Computed values

Within HSE, SnPb3Ge8 (tin lead germanide) (space group No. 8) (remark: doubtful) is found to have a mixing energy relative to SnGe2 and PbGe2 in the Imma structure of 8.653 meV/atom.